Compound; Space group; System; Method; Remark; Result
Sc2 Y3; #15; (001) slab, 8.3 Å thick film; DFT-LDA; -; density of states within about 0.2 eV of the Fermi level 2.103 states/eV per atom
Cl6 Ir1 Na1 Rb2; #164; (11-20) slab, 7.0 Å thick film; PET-OMAD-S+D3(BJ) (machine-learned potential); -; surface energy 0.31 J/m²
Al3 As1 Ga4 Sb6; #1; neutral vacant Ga site (Va(Ga)) (site 4 of 4), supercell of 42 atoms; r²SCAN; doubtful: the moment doesn't fit the electron count, so bands are partly filled on this k-mesh; "net spin moment of the cell 1.217 μB; largest spin moment on one atom 0.139 μB"
Al2 Ga1 V5; -; slab model of the (100) surface, thickness ≈ 9 Å, indexed as {110} in the underlying tetragonal cell, Mg substituted for the outermost Al; GGA-PBEsol; -; "mean distance to the nearest neighbour 2.547 Å; height between the outermost atoms 8.251 Å; distance from a replaced site to the nearest atom of the rest of the film 2.809 Å"